Calculations on Ca2Pd2Zn [Immm] with BLYP yield a volume of 22.5 Å^3/atom.